Calculated properties

With B2GP-PLYP-D3(BJ)//ωB97X-D3(BJ), we obtain for the gas-phase ion-pair formation e⁻ + SnBr → Sn⁺ + Br⁻ + e⁻ (remark: not checked against measurements) a minimum energy thermochemically required for the reaction at 0 K of 7.21 eV.

With r2SCAN-D4//ωB97X-D3(BJ), we obtain for the gas-phase electron-impact dissociative ionization e + SiH₃F → SiH₂F⁺ + H + 2e (remark: not checked against measurements) a minimum energy thermochemically required for the reaction at 0 K of 12.06 eV.